First-principles data

Ca₃CoO₆ in Fm-3m was studied in SCAN, where its formation energy equals -2.1 eV/atom.

Ba₂TiGeO₆ in P4/mmm was studied in hybrid DFT (HSE06), where its calculated smallest direct gap equals 4.038 eV and its median energy of the optical transitions equals 10.25 eV.